CaNi3Zn8 (C2) was studied in r2SCAN, where its shear modulus equals 39 GPa and its Young's modulus equals 103 GPa. Within r²SCAN+U, MgNiGeO$_4$ (No. 74) is found to have a shear modulus of 100 GPa and a Young's modulus of 256 GPa. Within r2SCAN, barium trimolybdate (BaMo$_3$O$_{10}$) (No. 14) is found to have a shear modulus of 31 GPa and a Young's modulus of 77 GPa. RbLa$_3$Hf$_4$Sb$_2$Te$_2$O$_{24}$ (No. 1) was studied in r2SCAN, where its shear modulus equals 78 GPa and its Young's modulus equals 199 GPa. Within r²SCAN+U, V$_2$SiO$_4$ (No. 227) is found to have a shear modulus of 109 GPa and a Young's modulus of 278 GPa. Mg3Ga4O9 (C2/m) was studied in r2SCAN, where its shear modulus equals 95 GPa and its Young's modulus equals 240 GPa. Within r2SCAN, KFe$_{10}$GaGe$_2$As$_2$ (No. 6) is found to have a shear modulus of 41 GPa and a Young's modulus of 108 GPa. BaLa$_2$Co$_5$NiSi$_6$ (No. 119) was studied in r2SCAN, where its shear modulus equals 59 GPa and its Young's modulus equals 145 GPa. aluminum arsenite (AlAsO$_3$) (No. 182) was studied in r²SCAN+rVV10, where its shear modulus equals 37 GPa and its Young's modulus equals 92 GPa. Within r²SCAN+rVV10, BaSr$_2$Si$_3$N$_6$ (No. 14) is found to have a shear modulus of 37 GPa and a Young's modulus of 101 GPa. Within r2SCAN, Pd$_3$Sn$_2$Ge (No. 62) is found to have a shear modulus of 42 GPa and a Young's modulus of 112 GPa. Within r2SCAN, NaPd3Ge2 (Imma) is found to have a shear modulus of 40 GPa and a Young's modulus of 106 GPa. Within r2SCAN, SnTa$_2$O$_6$ (No. 157) is found to have a shear modulus of 31 GPa and a Young's modulus of 79 GPa. Ni5Zn4Ge2 (Immm) was studied in r2SCAN, where its shear modulus equals 46 GPa and its Young's modulus equals 127 GPa. Within r²SCAN+rVV10, Cs$_2$CuAu$_2$ (No. 64) is found to have a shear modulus of 13 GPa and a Young's modulus of 34 GPa. Ac$_3$Si$_6$N$_{11}$ (No. 113) was studied in r2SCAN, where its shear modulus equals 99 GPa and its Young's modulus equals 250 GPa.